DFT results

Zn2HgP6F6 [C2/m] was studied in r2SCAN+rVV10, where its mean first-shell distance ⟨R⟩ for the P site equals 2.252 Å.
Within GGA-PBEsol, Mn$_{4}$P$_{3}$ [C2/m] is found to have a mean first-shell distance ⟨R⟩ for the P site of 2.307 Å.
Within r²SCAN, N$_{3}$PPt$_{2}$ [P2$_{1}$] is found to have a mean first-shell distance ⟨R⟩ for the P site of 1.631 Å.